LAK on r²SCAN geometries run on amorphous In-Ga-Zn oxide (In:Ga:Zn = 1:2:1), Zn atom (bonded to 4 O; 3.47 Å from the defect) at an O vacancy (charge 0; the missing O was bonded to 1 In, 2 Ga and 1 Zn; nearest metals Ga at 1.6 Å, In at 1.6 Å, Zn at 1.9 Å, Ga at 3.2 Å and Ga at 3.2 Å) (remark: such values missed their lab check; a learned potential made the glass; includes a lasting rearrangement of the glass) finished: quadrupole coupling C_Q of ⁶⁷Zn = 18.7 MHz
rev-vdW-DF2 run on Ti₅Si₃(0001) surface (space group #193), outer planes as cut: Ti2/Ti3Si3/Ti2/Ti3Si3 at depths of 0.0/1.3/2.6/3.8 Å (remark: not checked against measurements) finished: work function = 3.2 eV; vs measured: Ti5Si3 (P63/mcm): work function 3.71 eV
HSE06 on r²SCAN geometries run on amorphous In-Ga-Zn oxide (In:Ga:Zn = 5:1:3), O atom (bonded to 1 In and 2 Ga; 1.65 Å from the defect) at interstitial H (charge -1; as a hydroxyl; nearest metals Ga at 2.4 Å, In at 2.4 Å, In at 2.7 Å, Ga at 2.9 Å and In at 2.9 Å) (remark: such values missed their lab check; a learned potential made the glass; the structure isn't a minimum in HSE06; metals trap two of the electrons, and in HSE06 such forms are almost never as stable as charge +1; includes a lasting rearrangement of the glass) finished: quadrupole coupling C_Q of ¹⁷O = 5.09 MHz
PBE0-D3(BJ) run on the gas-phase reaction BF3(OH2) → BF3 + H2O (remark: this method missed its lab check) finished: bond dissociation enthalpy at 298 K = 33.0 kJ/mol, reaction entropy at 298 K and 1 bar = 126 J/(mol K)